First-principles data

At the r2SCAN meta-GGA level, tetragonal Ga2Au2Y (103) (I4/mmm, tetragonal) shows a γ_surf of 0.89 J m⁻².
At the r2SCAN meta-GGA level, cubic Rh3HfB (110) (Pm-3m, cubic) shows a γ_surf of 2.51 J m⁻².
According to r2SCAN meta-GGA, hexagonal CdAu7 (10-10) (P-6m2, hexagonal) has a γ_surf of 0.84 J m⁻².
At the r2SCAN meta-GGA level, cubic AlV3 (111) (Pm-3m, cubic) shows a γ_surf of 2.10 J m⁻².
According to r²SCAN+rVV10, monoclinic Bi2OCl2F2 (10-1) (C2/m, monoclinic) (remark: perhaps lowered by a distortion) has a γ_surf of 0.24 J m⁻².
According to r2SCAN meta-GGA, the (210) surface of YNi (Pm-3m) (no spin) has a γ_surf of 1.40 J m⁻².
At the r2SCAN meta-GGA level, tetragonal CoTa4Si (101) (I422, tetragonal) (ISPIN = 1) shows a γ_surf of 2.96 J m⁻².
At the r2SCAN meta-GGA level, trigonal Al2MgGe2 (0001) (P-3m1, trigonal) shows a γ_surf of 0.64 J m⁻².
At the r2SCAN meta-GGA level, CsCl-type AlRu (110) shows a γ_surf of 2.44 J m⁻².
At the r2SCAN meta-GGA level, tetragonal AuNbTa2 (001) (P42/mmc, tetragonal) shows a γ_surf of 2.50 J m⁻².
According to r2SCAN meta-GGA, cubic TcNb (211) (Pm-3m, cubic) has a γ_surf of 3.08 J m⁻².
According to r2SCAN meta-GGA, orthorhombic IrTcW2 (001) (Pmm2, orthorhombic) has a γ_surf of 2.45 J m⁻².
At the r2SCAN meta-GGA level, trigonal Al2ZnNi2 (0001) (P-3m1, trigonal) (ISPIN = 1) shows a γ_surf of 1.79 J m⁻².
At the r2SCAN meta-GGA level, the (101) surface of ScZr2Sb (P42/mmc) shows a γ_surf of 1.23 J m⁻².
According to r2SCAN meta-GGA, orthorhombic Ir3Ru3Th2B4 (111) (Cmmm, orthorhombic) has a γ_surf of 2.15 J m⁻².
According to r2SCAN meta-GGA, cubic TiPbO3 (210) has a γ_surf of 0.84 J m⁻².
Measurements on Mo (Im-3m) find a mean surface energy of 2.6 J/m². According to r2SCAN meta-GGA, bcc Mo (211) has a γ_surf of 3.13 J m⁻².
At the r2SCAN meta-GGA level, the (10-11) surface of NiCu2ZnSb2 (R3m) (no spin) shows a γ_surf of 0.90 J m⁻².
According to r2SCAN meta-GGA, alpha-MoSi2 (103) (I4/mmm, tetragonal) has a γ_surf of 2.42 J m⁻².
At the r2SCAN meta-GGA level, the (110) surface of La3Sb (Pm-3m) shows a γ_surf of 0.87 J m⁻².
According to r2SCAN meta-GGA, cubic Pt2MgY (331) (Fm-3m, cubic) has a γ_surf of 1.22 J m⁻².
At the r2SCAN meta-GGA level, tetragonal ZnTi3Sb2 (001) (P-4m2, tetragonal) shows a γ_surf of 0.79 J m⁻².
According to DFT (PBE), the (001) surface of NaCuSe (P4/nmm) has a γ_surf of 0.19 J m⁻².
At the r2SCAN meta-GGA level, orthorhombic MoHfB2 (111) (Amm2, orthorhombic) shows a γ_surf of 2.99 J m⁻².
According to r2SCAN meta-GGA, hexagonal Tc2Th (0001) (P63/mmc, hexagonal) (same orientation, cut at a different position) has a γ_surf of 1.84 J m⁻².